Computed values

decomposition of surface-bound MoOF2 to surface-bound MoOF and fluorine adatom on Mo(321) | RPBE//rev-vdW-DF2 (remark: no saddle was found on the path) | top of the proposed energy profile, referenced to the adsorbed reactant 0.13 eV
N dangling bond (backed by three Ga) near the interface of Si3N4 on the polar faces of GaN, within the GaN layer, 1.1 Å from interface 2, where its N-polar (000-1) surface meets Si3N4, EF at the GaN VB edge, molecular H2 reference state | hybrid DFT (HSE06) (remark: one site in one model; not checked against measurements) | E^f (q = 0), H-passivated site as reference 2.64 eV | E^f (q = -1), H-passivated site as reference 4.01 eV
Ni at the (10-11)[1-210] symmetric tilt grain boundary in hcp Ru, substituting for Ru, 1.52 solute atoms per nm² | PBEsol + Landauer transport (remark: the same calculation in r2SCAN missed its lab check on pure metals' clean boundaries; may not be converged) | excess specific resistance relative to the clean boundary 0.067 fΩ m² | resistance-area product 0.350 fΩ m² | average reflection probability R 36.1 % | Landauer conductance per unit cross-sectional area 1.032 ×10¹⁵ S/m²
oxygen vacancy in an Mo(110)/m-HfO2(010)/Mo(110) electrode stack, in monoclinic HfO2, 9.6 Å from the outermost electrode layer at interface 2, site with 3 Hf nearest neighbours, areal density 9.4×10¹³ cm⁻² | hybrid DFT (HSE06) (remark: one site in one model; not checked against measurements) | formation energy at the Fermi energy of the electrode, using the O2 molecule as the chemical potential reference 6.57 eV | oxygen scavenging energy of this site, with the O ending as an interstitial in the electrode interior (negative = favorable) 6.09 eV | energy change on moving this site's O atom to the closer interface (negative if energetically favorable) 1.85 eV
wurtzite aluminium nitride, Ta in an interstitial position, direction-averaged, defect charge +5, carrier-phonon scattering not included | HSE06 (partly with r2SCAN force constants) + T-matrix and Boltzmann transport (remark: the same calculation in r2SCAN missed its lab check on dopants that give free carriers; the defect's scattering is probably a little low; rough, as it's largely extrapolated to long waves) | lattice thermal conductivity at 300 K for a defect concentration of 1 × 10²¹ cm⁻³ 18.4 W/m-K
gas-phase reaction Al(OtBu)3 + NH3 → Al(NH2)(OtBu)2 + tBuOH | PBE0-D3(BJ) (remark: not checked against measurements; the saddle lies below the separated products; the reactants first form a complex; the barrier from the reactants' complex may be much higher) | enthalpy of activation, ΔH‡, at T = 298 K for a single step, with separated reactants as the zero of enthalpy -44.4 kJ/mol | Eyring activation entropy of one step at 298 K and 1 bar, with separated reactants as reference -153 J/(mol K)
IrCl3 adspecies on the Si-terminated (011) surface of IrSi (cell axes b < a < c) | detailed balance with unit sticking on rev-vdW-DF2 (remark: this method missed its lab check on binding energies; a bond is so stretched that an adsorbate may be little more than its pieces; some starts fell apart, so it may be short-lived) | common logarithm of the desorption rate coefficient k_des in s⁻¹ at 200 °C -31.7 | common logarithm of the desorption rate coefficient k_des in s⁻¹ at 300 °C -23.1 | common logarithm of the desorption rate coefficient k_des in s⁻¹ at 400 °C -17.0
amorphous WO3 with 4.1 OH per nm² (a model of tungsten's native oxide), reaction O-H* + MoO2Cl2 → O-MoO2Cl* + HCl at a full inhibitor layer of ethanol (bound by EtOH + OH* → C2H5O* + H2O; 3.4 per nm²), less one molecule per cell,, 1.46 nm² cell, gas at 10 Pa | transition-state theory on optB88-vdW//r2SCAN+rVV10 (remark: not checked against measurements; from a constrained structure, not a true saddle; one patch of a glass that a learned potential made; with estimated vibrations) | log10 of the site-normalised net rate (s⁻¹) at 250 °C, parallel reactions not considered 0.3 | log10 of the site-normalised net rate (s⁻¹) at 400 °C, parallel reactions not considered 0.0 | log10 of the site-normalised net rate (s⁻¹) at 550 °C, parallel reactions not considered -0.1
N_O in amorphous In-Ga-Zn-O (In:Ga:Zn = 2:1:1), charge 0, with N bonded to Zn at 2.00 Å, Zn at 2.04 Å, In at 2.16 Å, In at 2.19 Å | DFT (r2SCAN) (remark: a learned potential made the glass) | Bader charge on that N atom -1.22 e
dried amorphous SiO2, with strained, exposed Si and 1.4 free OH per nm², N atom (bonded to 2 C and Hf, and to Si of the surface) of intact adsorbed Hf(NEtMe)4, coverage 0.69 per nm² | r2SCAN ΔSCF on r2SCAN+rVV10 geometries (remark: not checked against measurements; one small patch, and a learned potential made the glass; the surface is metastable, as it has a lower form; at best metastable, as a reacted form is lower) | N 1s core-level shift relative to N bonded to 2 C and one Hf in gas-phase Hf(NEtMe)4 2.03 eV | initial-state N 1s binding energy shift with respect to N bound to 2 C and Hf in gaseous TEMAH 2.60 eV | ΔBE_final-state(N 1s) relative to N bonded to 2 C and Hf in TEMAHf(g) -0.57 eV
CaAu2Ge2 (I4/mmm), r2SCAN structure | LAK + Boltzmann transport with a constant relaxation time (remark: the same calculation in r2SCAN missed its lab check on Hall coefficients for a constant mean free path) | ordinary RH (B ∥ a, B → 0, 295 K) 1.04 ×10⁻¹⁰ m³/C | ordinary weak-field Hall coefficient at 295 K with the field along the c axis (negative for electron-like carriers) -0.440 ×10⁻¹⁰ m³/C | direction-averaged ordinary low-field Hall coefficient RH at 295 K (negative for electrons) 0.544 ×10⁻¹⁰ m³/C
monoclinic hafnium dioxide, Fe substitutional on Hf, charge -2, spin 2, about C1 symmetry, nucleus: Hf with 7 O at 1.96 to 2.29 Å, 3.85 Å from the atom with the most spin | PBEsol on HSE06 geometries | Voronoi atomic spin population ρ 0.005 electrons
niobium metal (Im-3m), freestanding 1.88-nm-thick (110)-oriented thin film, 8 atomic layers thick, [1-1-1] transport direction, T = 300 K | RPBE on rescaled r2SCAN geometries (remark: not checked against measurements) | G_ball/W (ΔEF = -0.2 eV) 36.2 G₀/nm | G_ball/W (ΔEF = -0.1 eV) 34.0 G₀/nm | G_ball/W (ΔEF = +0.1 eV) 32.7 G₀/nm | G_ball/W (ΔEF = +0.2 eV) 30.8 G₀/nm
Pt (111), bare, reaction MoO2Cl2 → MoO2Cl* + Cl* at a full inhibitor layer of 3-hexyne (bound by hexyne → C6H9* + ½ H2; 3.0 per nm²), 1.67 nm² periodic slab model | rev-vdW-DF2//r2SCAN+rVV10 (remark: not checked against measurements) | ΔE_rxn (separated reactants → adsorbed products) 1.25 eV
amorphous InGaZnO4 with a low mass density of 5.53 g cm⁻³, O atom (neighbours Ga at 1.83 Å (which has 5 O), In at 2.11 Å (6 O), In at 2.13 Å (5 O)), defect-free quenched configuration #2, spectral broadening 1 eV, measured ZnO peak used as the energy calibration standard | r2SCAN with a full core hole (remark: not checked against measurements; a learned potential made the glass) | σ_peak (O K-edge absorption, 1st of 4 peaks) 1.09 Mb | O K-edge XAS peak cross-section (peak 2 of 4) 0.64 Mb | maximum cross-section of the 3rd of 4 peaks in the O K-edge absorption spectrum 0.76 Mb | σ_peak (O K-edge, peak 4 of 4) 0.37 Mb
zincblende gallium(III) antimonide (F-43m), P substitutional on Sb, with 1 × 10²⁰ cm⁻³ of charge-neutral defects | r2SCAN + T-matrix and Boltzmann transport (remark: this method missed its lab check) | κL (300 K, defect mass perturbation only) 28.2 W/m-K | LTC at 300 K with the defect modelled solely by changes in interatomic force constants 31.7 W/m-K
rocksalt lanthanum monosulphide (Fm-3m), crystal structure from r2SCAN | PBEsol + Boltzmann transport with a constant mean free path (remark: the same calculation in r2SCAN missed its lab check; without dispersion, so weakly bound layers or chains may lie too far apart) | ordinary Hall coefficient for ωcτ ≪ 1 at 295 K (RH < 0 for electrons) -2.72 ×10⁻¹⁰ m³/C
perovskite-phase SrTiO3 with La occupying 1 of the Sr sites and N occupying 1 of the O sites in 4 formula units, lowest in energy of the arrangements tried, cell shape and volume relaxed, space group P1 | DFT (PBEsol) (remark: not checked against measurements) | lowest zone-center optical phonon frequency of the 20-atom cell without LO-TO splitting 65 cm⁻¹ | highest zone-centre optical phonon frequency in the 20-atom cell without LO-TO splitting 846 cm⁻¹
cubic diamond (carbon), Al in an interstitial position, -1 charge state, 1 × 10²⁰ defects per cm³, excluding phonon scattering by free carriers | r2SCAN + T-matrix and Boltzmann transport (remark: this method missed its lab check on dopants that give free carriers) | average rate of phonon scattering by defects at 4 THz from bond-stiffness changes alone 0.78 ns⁻¹ | average rate of phonon scattering by defects at 6 THz from bond-stiffness changes alone 4.6 ns⁻¹ | average rate of phonon scattering by defects at 8 THz from bond-stiffness changes alone 18 ns⁻¹ | average rate of phonon scattering by defects at 12 THz from bond-stiffness changes alone 130 ns⁻¹ | average rate of phonon scattering by defects at 16 THz from bond-stiffness changes alone 220 ns⁻¹ | average rate of phonon scattering by defects at 24 THz from bond-stiffness changes alone 230 ns⁻¹
reaction [VO(C2HO4)(OH)(H2O)2]⁺(aq) ⇌ [VO(C2O4)(OH)(H2O)2](aq) + H⁺(aq), ligand, in any protonation state: oxalate | PBE0-D3(BJ)/SMD//B3LYP-D4 with 12 explicit outer waters (remark: the same calculation in ωB97M-V/SMD missed its lab check; the method's mean absolute error on like measurements is 2.2 log units; a species often fell apart among outer waters) | negative base-10 logarithm of the acid dissociation constant at 25 °C -7.3
amorphous Ga2O3, O atom (bonded to 4 Ga at 1.85 to 2.15 Å), defect-free, quenched sample 2 | HSE06 on r2SCAN geometries (remark: such values missed their lab check; a learned potential made the glass) | NQCC C_Q for ¹⁷O -1.93 MHz
gas-phase reaction AlMe2Cl(C2H4) → AlMe2Cl + C2H4 | PBE0-D3(BJ) (remark: a ligand is only loosely held) | Al-C bond length to the leaving ligand in the reactant 2.589 Å | total Wiberg-Mayer bond order to the leaving ligand 0.26 | Bader fragment charge of the leaving ligand before dissociation 0.01 e | unrelaxed electronic dissociation energy 61 kJ/mol
a-GaZnO (Ga:Zn = 1:1), O atom (bonded to 2 Ga and 2 Zn; 2.91 Å from the defect) at interstitial H (charge -1; as a hydroxyl; nearest metals Zn at 2.3 Å, Ga at 2.3 Å, Ga at 2.5 Å, Ga at 3.2 Å and Zn at 3.3 Å) | HSE06 on r2SCAN geometries (remark: such values missed their lab check; a learned potential made the glass; it may ionize in a larger cell; metals trap two of the electrons, and in HSE06 such forms are almost never as stable as charge +1; includes a lasting rearrangement of the glass) | NQCC C_Q for ¹⁷O -1.62 MHz
Nb-doped β-Ga2O3 (C2/m, 8.33% of Ga sites substituted, 3.2×10²¹ cm⁻³), periodically repeated neutral dopants, site with 6 O neighbors and point symmetry m, r2SCAN lattice constants of the pristine host, no SOC | DFT (r2SCAN) (remark: not checked against measurements; dopant states pin the Fermi level, so the carrier count is an estimate) | doping-induced shift of the lowest sublevel of the split conduction band edge (majority spin) 0.066 eV | fraction of the majority-spin conduction-band-edge spectral weight in the lowest of its split levels 54 % | energy shift upon doping of the second-lowest majority-spin level of the split conduction band minimum 0.358 eV | spectral weight of the second-lowest level into which the conduction band edge splits (majority spin) 38 %
gaseous Ir(OH), name: hydroxoiridium | CCSD(T)//ωB97X-D3(BJ) (remark: not checked against measurements; not a one-electron transition, so may not be a spectrum's first strong band) | vertical ionization energy 8.78 eV | electron affinity (vertical) 1.35 eV
[Sr(H3SiO4)(H2O)6]⁺(aq), distorted dodecahedral, singlet, ligand bound by 1 O and 1 OH, protonated at O ×2 and coordinated O; ligand, in any protonation state: silicate | B3LYP-D4/C-PCM with no outer waters | largest harmonic wavenumber 3855 cm⁻¹
gas-phase reaction SiCl3OCH3 → SiHCl3 + HCHO | ωB97M(2)//PBE0-D3(BJ) | enthalpy of reaction at 298 K 197.5 kJ/mol
antipolar orthorhombic (Pbca) ZrO2 with La on 6.25% of the cation sites, compensating vacancies on 1.56% of the O sites and uncompensated vacancies on 1.56% of the O sites, stress-free, one quasi-random Zr30La2O62 cell | HSE06 on r2SCAN+rVV10 geometries (remark: not checked against measurements) | relative energy (polar Pca2_1 phase = 0) -2.1 meV per formula unit
diamond cubic elemental silicon, Te at a substitutional site complexed with C at a substitutional site, q = +1, C3v | RPBE at r2SCAN's lattice | average distance between the defect C and its 3 neighbouring Si atoms in a supercell of 64 lattice sites sampled at a single k-point 1.925 Å
vacancy-compensated Sm-doped Pca2₁ HfO2, Sm on 12.5% of cation sites and vacancies on 3.12% of O sites, no applied stress, random alloy modelled by one Hf28Sm4O62 SQS, single-domain, axis convention: 1 the longest axis, 3 parallel to P on the fluorite-referenced branch | DFT (r2SCAN) (remark: not checked against measurements) | elastic stiffness constant C11 320 GPa | elastic stiffness constant C22 371 GPa | elastic stiffness constant C33 375 GPa | elastic stiffness constant C23 130 GPa | elastic stiffness constant C13 107 GPa | elastic stiffness constant C12 137 GPa
second transition state in the aqueous cleavage of the Si-O bond of Si(OH)2F-OH by HF2⁻, 3 further explicit waters, etchant at 1 mol/L, associative path; at this point: 2 H transfers | ωB97M-V/SMD//B3LYP-D4 | WBI of the Si–O bond to the leaving group 0.58 | central Si atomic charge (IAO) 1.97 e | charge of the departing O atom in the intrinsic atomic orbital basis -0.78 e
ε1-tricopper germanide (Pmmn), with lattice parameters ordered a < b | r2SCAN + SOC (remark: not checked against measurements) | ρ₀λ product along a (constant mean free path approximation) 8.61 ×10⁻¹⁶ Ω m² | resistivity–mean free path product for transport along b, constant-λ approximation 9.28 ×10⁻¹⁶ Ω m² | c-axis ρ₀λ figure of merit in the constant-mean-free-path approximation 11.1 ×10⁻¹⁶ Ω m² | product of bulk resistivity and electron mean free path, averaged over current directions, with constant mean free path 9.56 ×10⁻¹⁶ Ω m²